Calculated properties

Compound	Symmetry	System	Theory	Remark	Result
Si(001)-(2×1) with all other surface sites capped by H	-	reaction SnH3* + H* → SnH2* + H2(g) (elimination from an adsorbed fragment; the group's H leaves with the other site's H) at neighbouring atoms of two dimers in one row (Ge-SnH3 and Ge-H), lateral cell area of 2.36 nm²	r2SCAN+rVV10	not checked against measurements; the path's product lies well above the lowest	reaction energy ΔEr to the isolated products 1.72 eV
model SiOCH: methylated a-SiO₂, 2.8 Si-CH₃ nm⁻², 1.4 OH nm⁻²	-	inhibitor layer of benzoic acid (bound by PhCOOH + OH* → C7H5O2* + H2O), slab cell with a surface area of 1.45 nm²	HSE06-D3(BJ)//r2SCAN+rVV10	r2SCAN+rVV10 missed its lab check on layers' densities and losses; another form might fill its gaps; one patch of a glass that a learned potential made; the slab may have a lower form; this layer may not form	reaction energy per added molecule from 0 to 0.7 per nm² -0.14 eV; reaction energy per added molecule from 0.7 to 1.4 per nm² 0.91 eV
the reaction CH3CH(CH3)CHC(CH3)CH3* → CH3C(CH3)CHC(CH3)CH3* + H* on Ru(10-15)	-	-	harmonic transition-state theory on r2SCAN+rVV10//rev-vdW-DF2	the same calculation in rev-vdW-DF2 missed its lab check on barriers	log10 of the forward rate coefficient in s⁻¹ at 200 °C 11.4; log10 of the forward rate coefficient in s⁻¹ at 300 °C 11.8; log10 of the forward rate coefficient in s⁻¹ at 400 °C 12.0; log10(k_rev/s⁻¹) at 300 °C, per site at unit coverages 5.4; log10 of the reactive sticking probability at 300 °C 0.0
polar orthorhombic (Pca21) ZrO₂ with Sc on 6.25% of the cation sites and compensating vacancies on 1.56% of the O sites	-	(111) thin film, in-plane biaxial strain 0%, one Zr₃₀Sc₂O₆₃ quasirandom supercell, homogeneous ferroelectric switching with the path passing through the tetragonal polymorph	r2SCAN	not checked against measurements	switching barrier Eb 30.5 meV per formula unit; total energy change on polarization reversal with the dopant configuration frozen 4.5 meV per formula unit; ferroelectric polarization Ps along c, half of the total reversal 2P_s 47.8 μC cm⁻²
gaseous MoCl3(NCMe)	-	name: (acetonitrile)trichloromolybdenum	r2SCAN-D4//ωB97X-D3(BJ)	not checked against measurements	vertical ionization potential 7.61 eV; adiabatic IE 6.72 eV; VEA 1.24 eV; adiabatic EA 2.16 eV; vertical detachment energy of the anion 2.72 eV
fluorinated monoclinic HfO2(-111), with 18.3 F per nm²	-	surface Hf atom (bonded to 5 F and 3 O; 2.0 Å below the adsorbate-free surface's top heavy atom) beside intact adsorbed acetylacetone (enol), coverage 0.76 per nm²	r2SCAN ΔSCF on r2SCAN+rVV10 geometries	its lab check passed, but had no case like this; the surface is metastable, as it has a lower form; its calibration, in a metal, may not carry over; a bond of the surface opens; less sure for a transition metal in a compound	Hf 4f7/2 XPS peak position on a binding-energy scale zeroed at the adsorbate-free surface's vacuum level and calibrated with one measured line 24.70 eV
bixbyite In2O3	Ia-3	vanadium (V, which isn't a vacancy) on In's site, on the In site with 6 O neighbours at a mean 2.19 Å, net spin 0 μB at charge +2 and 1 μB at charge +1	r2SCAN + one-dimensional multiphonon theory with HSE06 coupling	other routes probably dominate; such values missed their lab check badly, and real capture can be far faster	σn (direct multiphonon, 300 K, q = +2) 4.8e-18 cm²
second intermediate in the aqueous cleavage of the Si-O bond of Si(OH)2-O in the ring Si(OH)2O(SiH2O)2 (a cluster model of strained SiO2) by H3PO4	-	3 further explicit waters, etchant at 1 mol/L, associative path; at this point: adduct	B3LYP-D4/C-PCM	-	Si–O distance to the leaving group 1.739 Å
clean (110) surface of molybdenum	-	MoCl5 adsorbed on a full inhibitor layer of 1-octanethiol (bound by OctSH → C8H17S* + ½ H2; 5.9 per nm²), less one molecule per cell,, slab cell with a surface area of 1.54 nm²	r2SCAN+rVV10	it binds more strongly between the inhibitors; the adsorbed precursor is ionized, so this holds only at about one per cell; the reference layer relaxed to a lower form	closest Cl···H contact, Cl of the molecule to H of an inhibitor 2.83 Å; z-position of the precursor Mo relative to the top heavy atom of the undisturbed layer 2.3 Å; net Bader charge on the adsorbed molecule -0.55 e
a-In-Ga-O (In:Ga = 1:5) containing an O_i defect	-	O_a–O_b peroxo species when q = 0, r(O_a–Ga) = 1.97, 2.01 Å, r(O_b–Ga) = 1.95 Å, r(O_b–In) = 2.23 Å	HSE06	a learned potential made the glass; not checked against measurements, and a related check on crystals missed; the RPA puts such levels lower in energy; one site in one model	charge-state transition level (2−/0) under the CBM 1.07 eV
splitting of chemisorbed SiHCl into adsorbed SiH and a chlorine adatom on Si-terminated C54-type TiSi₂(111)	-	-	harmonic transition-state theory on RPBE//rev-vdW-DF2	no saddle, as the path falls straight to the products	log10 of the forward rate coefficient in s⁻¹ at 200 °C 3.8; log10 of the forward rate coefficient in s⁻¹ at 300 °C 5.3; log10 of the forward rate coefficient in s⁻¹ at 400 °C 6.3; log10(k_rev/s⁻¹) at 300 °C, per site at unit coverages 8.4
gas-phase reaction PMe2Et → PMe2 + Et	-	-	ωB97M-V//PBE0-D3(BJ)	-	bond dissociation enthalpy (BDE) at 298 K 301.1 kJ mol⁻¹; ΔrG (298 K, 1 bar) 245 kJ mol⁻¹; ΔrG (500 K, 1 bar) 207 kJ mol⁻¹; ΔrG (700 K, 1 bar) 169 kJ mol⁻¹